First-principles data

Formula  System  Method  Remark  Binding energy Eb of the silicon 2p3/2 level with respect to the vacuum level of the surface without adsorbates (calibrated to one measured line) [eV]  ΔEB(Si 2p3/2) relative to the substrate line [eV]  Initial-state Si 2p3/2 chemical shift referenced to the substrate signal [eV]  Si 2p3/2 final-state shift vs. the substrate line [eV]
bare (0001) face of beta-Si₃N₄  surface Si atom (bonded to 3 N, and to C of the adsorbate; 0.2 Å below the adsorbate-free surface's top heavy atom) beside intact adsorbed AlEt3, surface concentration Γ = 0.67 nm⁻²  r2SCAN ΔSCF on r2SCAN+rVV10 geometries  its lab check passed, but had no case like this; the surface is metastable, as it has a lower form; at best metastable, as a reacted form is lower  106.24  -0.57  -0.53  -0.04